r2SCAN ΔSCF on r2SCAN+rVV10 geometries predicts that a surface Rh atom (bonded to 9 Rh, and to W of the adsorbate; 0.1 Å above the adsorbate-free surface's top heavy atom; one of 2 alike) beside the adsorbed product of the step WCl4* → WCl3* + Cl* (earlier: WCl5 dissociates at its bond to Cl) on bare Rh(111) (coverage 1.01 per nm²) (remark: its lab check passed, but had no case like this; the product may have lower forms) has a Rh 3d5/2 binding energy (referenced to the Fermi level, calibrated to one measured line) of 307.25 eV, a ΔBE(Rh 3d5/2) vs. the substrate peak of 0.03 eV, a Rh 3d5/2 XPS shift due to initial-state effects, measured from the substrate's own peak of -0.27 eV and a final-state relaxation term in BE(Rh 3d5/2) − BE(substrate Rh 3d5/2) of 0.30 eV.